Simulation summary

Task: estimate the HSE result for Mo<sub>2</sub>Cr<sub>3</sub>C<sub>2</sub> [C2/m].
Answer: V/N 10 A^3/atom

Q: What does PET-OMat-S (machine-learned potential) give for Sc<sub>2</sub>Pt<sub>10</sub>SiGe [I4/mmm]?
A: The arithmetic mean of the Voigt and Reuss shear moduli is 76.53 GPa, the isotropic Young's modulus in the Voigt–Reuss–Hill (VRH) scheme is 202.9 GPa, the ω<sub>max</sub>(Γ) of the simulation cell is 341.7 cm^-1, the formation energy referenced to the P4/mmm phases of ScPt<sub>5</sub>Si and ScPt<sub>5</sub>Ge is 4.122 meV per atom, the ν<sub>H</sub> is 0.326 and the isotropic aggregate V<sub>P</sub> is 4.349 km s⁻¹.

Q: What does rev-vdW-DF2 give for the (100) facet of Ba<sub>2</sub>Cu<sub>4</sub>Zn<sub>5</sub> [C2/m] (thickness t = 10.2 Å)?
A: The workfunction is 2.7 eV.

Task: estimate the HSE result for the (001) facet of LaCoO<sub>3</sub> [Pnma] (thickness t = 8.1 Å).
Answer: net magnetization 0.4 μ_B/atom

Task: estimate the GGA-PBEsol result for Sb<sub>Hf</sub> in HfNi<sub>2</sub>Si<sub>2</sub> [I4/mmm] (1 out of 5).
Answer: substitution energy 4.2 eV

Q: What does HSE give for monoclinic BaBiO3 [C2/m]?
A: The avg. distance from Ba to its 5 NNs is 2.785 Å.

Q: What does optB88-vdW give for Ba<sub>2</sub>SrInO [P4/mmm]?
A: The DOS within ~0.4 eV of E<sub>F</sub> is 0.617 states/eV per atom.

Task: estimate the rev-vdW-DF2 result for Pd<sub>4</sub>AuSnAs<sub>2</sub> [Immm].
Answer: calculated energy gap 0.0 eV

Task: estimate the r2SCAN+rVV10 result for a neutral Cr-on-La antisite in LaCrF6 [Fm-3m] (32-atom cell).
Answer: net spin magnetization integrated over the cell 15 μB and max. atomic spin moment m<sub>s</sub> 2.686 μB

Q: What does HSEsol give for the (001) facet of CaPtSi [P2<sub>1</sub>3] (thickness t = 9.5 Å)?
A: The workfunction is 3.8 eV.

Q: What does WC give for a (001)-cut slab of Au<sub>5</sub>Ag<sub>6</sub>Ga (thickness ≈ 12 Å, indexed as {110} in the underlying tetragonal cell, In substituted for the outermost Ag) (remark: doubtful)?
A: The DOS within ~0.2 eV of E<sub>F</sub> is 0.351 states/eV per atom.

Q: What does LDA give for Ni3Ge2 [R-3m] (remark: doubtful: it includes the strain energy of another functional's geometry)?
A: The formation energy from the elements is -0.3 eV/atom.

Q: What does r2SCAN+rVV10 give for the (110) facet of FeZn [P4/mmm] (thickness t = 10.7 Å)?
A: The DOS within ~0.2 eV of E<sub>F</sub> is 0.592 states/eV per atom, the spin polarisation near the Fermi level is -47.93 % and the max. atomic spin moment m<sub>s</sub> is 2.946 μB.

Task: estimate the HSE result for Sc<sub>4</sub>As<sub>2</sub>PS [Imma].
Answer: calculated energy gap 0.0 eV

Q: What does HSE12s give for As<sub>O</sub> (6-fold site) in Ba<sub>3</sub>SrNb<sub>2</sub>O<sub>9</sub> [P-3m1] (1 out of 18) (remark: doubtful)?
A: The calculated largest E<sub>g</sub> near the Fermi energy is 0.654 eV, the net spin magnetization integrated over the cell is 0.500 μB and the max. atomic spin moment m<sub>s</sub> is 0.265 μB.

Task: estimate the rev-vdW-DF2 result for In<sub>2</sub>TeSe [P-3m1].
Answer: formation energy from the elements -0.4 eV/atom